Within DD-PBE0, Na2CdHfSe2Te2 (Fmm2) is found to have a calculated smallest direct gap of 2.388 eV.
Within LDA, MgZnSe2 (R-3m) (-3.6% (10-10) biaxial strain) is found to have a calculated smallest direct gap of 0.742 eV.
TaMn2S6 (C2/m) was studied in rVV10, where its magnetic moment equals 0.6 μB/atom.
Within GGA-PBEsol, Lu3RhNi2 (P4/mmm) is found to have a wavenumber of the lowest-lying optical phonon at the Brillouin zone centre (negative if imaginary) of 59.53 cm⁻¹.
Mg4Pt3AuGa2 (C2) (+2% (001) biaxial strain) was studied in PET-OMAD-S (machine-learned potential), where its cell volume per atom equals 18 Å^3/atom.
LiLa2NbO6 (P2_1/c) (+0.5% (001) biaxial strain) was studied in r²SCAN (remark: without LO-TO splitting), where its maximum zone-center phonon frequency (no LO-TO splitting) equals 714 cm⁻¹.
Within GGA-PBEsol, Sr3PdAl3Ge2 (P-62m) (fixed Ca3PdAl3Ge2 cell) is found to have a ρ(300 K) of 41 micro-ohm cm.
Within GGA-PBEsol, CsTlCu2Br4 (I222) is found to have a harmonic average of the effective mass of holes over crystal directions of 2.413 mₑ, a Hill shear modulus of 2.39 GPa, an aggregate Young's modulus Y (VRH) of 6.58 GPa, an ω_max(Γ) of the simulation cell of 309.0 cm⁻¹, a Poisson's ratio ν_H in the Hill approximation of 0.379 and a longitudinal wave velocity of the polycrystalline aggregate of 1.581 km/s.
WRh3Al4 (Pmmm) was studied in SevenNet-l3i5 (machine-learned potential), where its incompressibility equals 204 GPa.
Within r²SCAN, CsAgLi2Sn2S4 (Cm) is found to have an effective mass of electrons of 0.71 mₑ.
CaZn5O6 (P31m) was studied in PET-MAD-S 1.6+D3(BJ) (machine-learned potential), where its cell volume per atom equals 12 Å^3/atom.
Within r2SCAN+rVV10, MgCd3S2Se2 (Pm) is found to have an enthalpy of formation of -1.0 eV atom⁻¹.